1. the first transition state in the aqueous cleavage of the Ga-N bond of Ga(OH)2(H2O)-NHGa(OH)2(H2O) (a cluster model of GaN) by F⁻, 3 further explicit waters, etchant at 1 mol/L, a path on which the metal first binds the new group; at this point: Ga-F forms: B3LYP-D4/C-PCM Ga-N distance (bond to the leaving group) 1.954 Å, magnitude of the imaginary frequency 117 cm-1, Ga-F distance (forming bond) 2.564 Å, angle between the forming bond and the bond to the leaving group 75 degrees
2. Ga-N scission intermediate (GaN model cluster: Ga(OH)₂(H₂O)-NHGa(OH)₂(H₂O), etchant: H₂SO₄, solvent: water), 3 further explicit waters, etchant at 1 mol/L, its parts already together, a path on which the metal first binds the new group; at this point: with the bond whole and a new group other than water on the metal: B3LYP-D4/C-PCM Ga-N distance (bond to the leaving group) 1.972 Å
3. transition state in the aqueous cleavage of the Ga-N bond of GaCl2(H2O)-NH2 (a cluster model of GaN) by OH⁻, 3 further explicit waters, etchant at 1 mol/L, hydrolysis; at this point: Ga-N breaks: B3LYP-D4/C-PCM Ga-N distance (bond to the leaving group) 2.884 Å, magnitude of the imaginary frequency 151 cm-1
4. gaseous Ga(NMe2), name: (dimethylamido)gallium: ωB97X-D3(BJ) Ga-N distance 1.869 Å